Simulation summary

Task: estimate the r2SCAN meta-GGA result for Al5 Ir1 Ni1 Sr1 (Imm2, no. 44).
Answer: field gradient Vzz (Sr) 6.91 ×10²¹ V/m², field gradient's asymmetry (Sr) 0.19, quadrupole coupling size (Sr) 50.9 MHz, highest NQR line (Sr) 8.47 MHz, field gradient Vzz (Ni) -1.77 ×10²¹ V/m² and field gradient's asymmetry (Ni) 0.57

Task: estimate the r²SCAN+U+rVV10 result for Cl6 H4 N1 W1 (C2/c, no. 15).
Answer: field gradient Vzz (N) 0.26 ×10²¹ V/m², field gradient's asymmetry (N) 0.99, quadrupole coupling size (N) 0.127 MHz, highest NQR line (N) 0.127 MHz, field gradient Vzz (W) 27.1 ×10²¹ V/m² and field gradient's asymmetry (W) 0.54

Q: What does r²SCAN+rVV10 give for Zn(NO3)2·2H2O (P21/c, no. 14)?
A: The field gradient Vzz (Zn) is -6.09 ×10²¹ V/m², the field gradient's asymmetry (Zn) is 0.11, the quadrupole coupling size (Zn) is 18.0 MHz, the highest NQR line (Zn) is 5.38 MHz, the field gradient Vzz (N) is 0.94 ×10²¹ V/m² and the field gradient's asymmetry (N) is 0.53.

Q: What does r²SCAN+rVV10 give for Cu2 Ra2 Se5 Th1 (C2/m, no. 12)?
A: The field gradient Vzz (Ra) is -11.2 ×10²¹ V/m², the field gradient's asymmetry (Ra) is 0.59, the field gradient Vzz (Cu) is 1.26 ×10²¹ V/m², the field gradient's asymmetry (Cu) is 0.16, the quadrupole coupling size (Cu) is 6.72 MHz and the highest NQR line (Cu) is 3.38 MHz.

Q: What does r2SCAN meta-GGA give for I1 Np1 O5 (Pna21, no. 33)?
A: The field gradient Vzz (I) is -52.8 ×10²¹ V/m², the field gradient's asymmetry (I) is 0.12, the quadrupole coupling size (I) is 878 MHz and the highest NQR line (I) is 263 MHz.

Q: What does r2SCAN meta-GGA give for Hf2 Mg1 Rh4 Sn1 (R-3m, no. 166)?
A: The field gradient Vzz (Mg) is -0.20 ×10²¹ V/m², the field gradient's asymmetry (Mg) is 0.00, the quadrupole coupling size (Mg) is 0.959 MHz, the highest NQR line (Mg) is 0.288 MHz, the field gradient Vzz (Hf) is 1.31 ×10²¹ V/m² and the field gradient's asymmetry (Hf) is 0.00.

Task: estimate the r2SCAN meta-GGA result for F5 Li1 Na1 Tl1 (C2/c, no. 15).
Answer: field gradient Vzz (Na) 1.70 ×10²¹ V/m², field gradient's asymmetry (Na) 0.21, quadrupole coupling size (Na) 4.28 MHz, highest NQR line (Na) 2.16 MHz, field gradient Vzz (Li) -0.049 ×10²¹ V/m² and field gradient's asymmetry (Li) 0.82

Task: estimate the r²SCAN+rVV10 result for Tl3MnSb2Se6 (C2/m).
Answer: field gradient Vzz (Mn) 0.05 ×10²¹ V/m², field gradient's asymmetry (Mn) 0.11, quadrupole coupling size (Mn) 0.377 MHz, highest NQR line (Mn) 0.113 MHz, field gradient Vzz (Sb) 0.18 ×10²¹ V/m² and field gradient's asymmetry (Sb) 0.36